First-principles data

a free-standing (011) slab of nonpolar orthorhombic (Pbcn) HfO2 with 7 cation layers (pristine surface, indexed using lattice parameters 4.9, 5.7 and 5.2 Å) was studied in one-shot HSE06 on r²SCAN+rVV10 orbitals and geometries (remark: not checked against measurements; the k-mesh can miss a band edge), where its EA (bulk band edge, mean of both faces) equals 2.12 eV.
a slab model of the monoclinic ZrO2 (110) surface (P21/c, free-standing, 8 cation layers) (-3% in-plane biaxial strain, unpassivated) was studied in HSE06 on r²SCAN+rVV10 geometries (remark: not checked against measurements; the k-mesh can miss a band edge), where its EA (bulk band edge, mean of both faces) equals 1.30 eV.
a free-standing (101) slab of nonpolar orthorhombic (Pbcn) Hf0.5Zr0.5O2 with 7 cation layers (indices based on a 4.9 × 5.7 × 5.2 Å unit cell, layered Hf/Zr ordering, bare surfaces) was studied in HSE06 on r²SCAN+rVV10 geometries (remark: not checked against measurements; the k-mesh can miss a band edge), where its EA (bulk band edge, mean of both faces) equals 1.57 eV.